Computed values

r2SCAN predicts that W₆Ir₅Pt (Pmm2, No. 25) (at p = 5 GPa) has a calculated bandgap energy of 0.00 eV.
PET-MAD-S 1.6 (machine-learned potential) predicts that AuGaTe₂ (I4/mcm, No. 140) has a highest phonon frequency at q = 0 for the cell used in the calculation of 137.3 cm⁻¹.